rutile titanium(IV) oxide (P4_2/mnm, no. 136), Ir dopant on a Ti site, charge +3, spin 1, about D2h symmetry, nucleus: Ti with 6 O at 1.84 to 2.10 Å, 3.08 Å from the atom with the most spin, mean of 2 alike by PBEsol on HSE06 geometries (remark: not checked against measurements; the ground state is unsure) => quadrupole coupling constant eQV_zz/h for titanium-47 10.4 MHz